Calculated properties

With PBE0, we obtain for Dy1 Nb1 O4 (#88) an ion-clamped dielectric constant of 4.13, a frequency of the lowest Γ-point optical mode of 104 1/cm, a highest Γ-point phonon frequency including LO–TO splitting of 851 1/cm and an average frequency of the IR-active modes of 182 1/cm.
Calculations on Zn2Sc2O5 (R3m) with r2SCAN yield a lattice contribution to the thermal conductivity at 300 K, maximized over direction (Boltzmann equation, r2SCAN functional) of 11.79 W/m·K.